DFT results

Calculations on rhombohedral NaDyTe$_2$ (space group R$\bar{3}$m) with r²SCAN+rVV10 yield a m*$_{DOS}$ (electrons) of 1.2 m₀, an effective density of states in the conduction band at 300 K of 3.5e+19 cm⁻³, an energy separation between the two lowest conduction bands of 2.06 eV, a valence-band hole effective mass of 0.51 m₀, a density of states effective mass of holes of 1.0 m₀ and a valence band effective density of states N$_v$ at 300 K of 2.7e+19 cm⁻³.